aluminum at the symmetric [1-10] tilt boundary Σ3 (112) of fcc rhodium, on Rh sites, solute coverage 1.41 atoms/nm² by LAK + Landauer transport (remark: the same calculation in r2SCAN missed its lab check on pure metals' clean boundaries; may not be converged) -> solute-induced increase in specific grain boundary resistance 0.066 fΩ m², RA product 0.413 fΩ m², average reflection probability R 49.1 %, specific Landauer conductance (per unit area) 1.188 ×10¹⁵ S/m²
Al in Fm-3m, freestanding [100]-oriented nanowire, 1.03 nm in diameter,, 21 atoms per unit cell by PBEsol on rescaled r²SCAN geometries (remark: this method missed its lab check on elements' work functions) -> work function 4.16 eV
gas-phase dissociation VCl3(NHMe) → VCl2(NHMe) + Cl by B2GP-PLYP-D3(BJ)//ωB97X-D3(BJ) (remark: not checked against measurements; spin-contaminated) -> dissociation energy at 0 K 3.00 eV
bare W(110), reaction HfCpCl3 → Hf(C5H5)Cl2* + Cl* (HfCpCl3 = trichloro(cyclopentadienyl)hafnium) at a full inhibitor layer of acetic acid (bound by AcOH → C2H3O2* + ½ H2; 7.4 per nm²), less one molecule per cell,, 1.48 nm² cell, gas at 10 Pa by transition-state theory on r²SCAN+rVV10 (remark: not checked against measurements; a product has no bond to the surface, and might desorb; its electronic state is in doubt; the inhibitors move aside, over an unknown barrier; the product can fall back, so it assumes a further step that takes 1 s; with estimated vibrations) -> log10 of the net rate per site in s⁻¹ at 150 °C, for this reaction in the absence of competing ones -30.2, log10 of the net rate per site in s⁻¹ at 250 °C, for this reaction in the absence of competing ones -27.3, log10 of the net rate per site in s⁻¹ at 350 °C, for this reaction in the absence of competing ones -25.3
MoF6 adsorbed on chlorinated rutile TiO2(110), with 2.6 terminal Cl and 2.6 bridging Cl per nm², coverage 0.87 per nm², intact by HSE06-D3//r²SCAN+rVV10 (remark: not checked against measurements; depends on the slab's thickness) -> adsorbate binding energy E$_{b}$ (more negative = stronger binding) -0.85 eV
SiO$_{2}$/Mo(211) interface with a thin melt-quenched SiO$_{2}$ layer on bcc Mo, overlayer of 39 atoms/nm², configurational average (n = 2), 146 Å² surface supercell by PBEsol + Boltzmann transport (remark: the same calculation in r2SCAN missed its lab check; a learned potential made the layer) -> 1 - p (0 for a specular surface) 0.745, surface-scattering contribution to the resistivity–thickness product per surface, thick-film limit, averaged over current directions 8.30 μΩ cm nm, resistivity increase due to surface scattering times film thickness, per surface, for thick films carrying current along [1-1-1] 7.42 μΩ cm nm, resistivity increase due to surface scattering times film thickness, per surface, for thick films carrying current along [01-1] 9.19 μΩ cm nm
fluorine interstitial defect in amorphous In-Ga-Zn oxide of metal composition In:Ga:Zn = 3:1:2, at a site where it rests at charge -1 as a fluoride ion, with F bonded to Ga at 2.06 Å, In at 2.07 Å, Zn at 2.35 Å, Fermi level at the conduction band minimum, against ½F2 by HSE06 (remark: a learned potential made the glass; not checked against measurements; one site in one model) -> formation energy of the defect in the -1 charge state -2.75 eV
decomposition of chemisorbed or physisorbed CH$_{2}$NC to surface-bound CHNC and H on Co/Si-terminated CoSi(100) by r²SCAN+rVV10//rev-vdW-DF2 (remark: the same calculation in rev-vdW-DF2 missed its lab check; the slab's lower magnetic state isn't used) -> transition-state energy relative to the adsorbed reactant 0.43 eV
a-GaZnO (Ga:Zn = 1:5), O atom (neighbours Ga at 1.85 Å (which has 3 O), Zn at 1.97 Å (4 O), Zn at 2.03 Å (4 O), Zn at 2.20 Å (5 O); 2.97 Å from the defect) at an O vacancy (charge +1; the missing O was bonded to 1 Ga and 3 Zn; nearest metals Ga at 1.5 Å, Zn at 1.9 Å, Zn at 2.2 Å, Zn at 2.3 Å and Zn at 3.4 Å) by LAK on r²SCAN geometries (remark: a learned potential made the glass; this form is never the stable one in HSE06) -> spin-up minus spin-down s-electron count in the atomic PAW sphere 0.003 electrons, atomic p spin population (PAW sphere) 0.073 electrons
Ge in place of one Ir atom 2.3 Å below the Al/Ir-terminated IrAl(110) surface by RPBE on rescaled rev-vdW-DF2 geometries (remark: the same calculation in rev-vdW-DF2 missed its lab check on pure metals) -> ΔE$_{sub}$ (Ge from Ge(s), Ir to Ir(s)) 2.38 eV, E$_{seg}$ (vs. equivalent site 4.4 Å deep, negative when this site is preferred) -0.86 eV
amorphous InGaZnO4 of low density (5.53 g/cm³), O atom (bonded to 1 In, 1 Ga and 1 Zn at 1.83 to 2.06 Å), defect-free, quenched sample 4 by r²SCAN (remark: such values missed their lab check; a learned potential made the glass) -> ¹⁷O quadrupole coupling C_Q (eQV_zz/h) 6.22 MHz, η$_{Q}$ 0.09
c-BP, interstitial silicon atom (Si$_{i}$), defect charge of +2 by HSE06 (remark: from a small supercell, whose images affect the defect strongly; the force constants are rough) -> diagonal element of the isotropic on-site force-constant matrix of Si 16.0 eV/Å²
the reaction Al(CH3)2Cl* → Al(CH3)2* + Cl* on Al-terminated θ-CuAl2(001) by rev-vdW-DF2 -> aluminum-chlorine distance in the activated complex (bond being broken) 3.04 Å, ν$_{imag}$ of the transition state (magnitude, slab frozen) 82 cm-1, net Bader charge of the adsorbate at the transition state -1.23 e, change in forward activation energy on including zero-point energy -0.02 eV
a-In$_{2}$O$_{3}$, In atom (bonded to 7 O; 3.45 Å from the defect) at an O vacancy holding two H (charge +2; as one H on metal and a hydroxyl; the missing O was bonded to 4 In; nearest metals In at 2.1 Å, In at 2.5 Å, In at 2.8 Å, In at 2.9 Å and In at 3.5 Å) by r²SCAN (remark: not checked against measurements; a learned potential made the glass; without the cell's charged background, about 0.2 eV higher per unit of positive charge; with the core hole its sign may differ) -> In 1s binding energy shift in the initial-state approximation, relative to the In mean in the pristine film 0.19 eV, ΔE$_{B}$(In 1s, initial state) with respect to the same site in the defect-free cell -0.02 eV
gas-phase reaction Al(NH2)2(NMe2) → Al(NH2)2 + NMe2 by r²SCAN-D4//PBE0-D3(BJ) (remark: not checked against measurements) -> bond dissociation energy at 298 K (as an enthalpy) 354.8 kJ/mol
clean C54 TiSi$_{2}$(001) surface, surface Ti atom (bonded to 8 Si, and to Cl of the adsorbate; level with the adsorbate-free surface's top heavy atom; one of 2 alike) beside reacted TaCl5 (split into Cl4Ta (on Si and Ti) and Cl (on Ti)), coverage 0.64 × 10¹⁴ cm⁻² by PBEsol ΔSCF on r²SCAN+rVV10 geometries (remark: its lab check passed, but had no case like this; the thin slab distorts; the surface is metastable, as it has a lower form; other products may be lower) -> Ti 2p3/2 CLS relative to the substrate component 0.55 eV